First-principles data

N<sub>i</sub> in c-BN (charge state +1, spin state S = 1, symmetry close to D<sub>2d</sub>) was studied in PBEsol on HSE06 geometries, where its total boron spin population equals 0.26 electrons and its total nitrogen spin population equals 1.74 electrons.
Within r2SCAN+rVV10, the reaction O(g) → O(surface) on monolayer MoS<sub>2</sub> with 11.5 O per nm² adsorbed (1.40 nm² surface cell) (remark: not checked against measurements; a rebuilt layer, which a real surface needn't reach) is found to have a coverage-averaged reaction energy, 0 → this coverage of -4.06 eV.